Computed values

Within r²SCAN, an O atom (bonded to 1 In and 3 Zn; to 1 In and 2 Zn without the defect; 3.32 Å from the defect) at an O vacancy (charge 0; the missing O was bonded to 2 In and 1 Ga; nearest metals In at 1.0 Å, In at 2.2 Å, Ga at 2.9 Å, Ga at 3.4 Å and Zn at 3.7 Å) in amorphous phase of InGaZnO4 (270 K/ps quench) (remark: such values missed their lab check; a learned potential made the glass; the structure isn't a minimum in HSE06) is found to have a NQCC C_Q for ¹⁷O of 1.58 MHz and a quadrupolar asymmetry parameter η_Q of 0.78.